First-principles data

[r2SCAN] diamond-cubic Ge, Bi–P defect pair (Bi_Ge–P_Ge), C_3v configuration in the 0 charge state, lattice constants fixed at measured values: average P–Ge bond length (3 bonds of the defect P, 64-site supercell, single k-point) = 2.360 angstrom, total magnetic moment (spin contribution) = 0 μ_B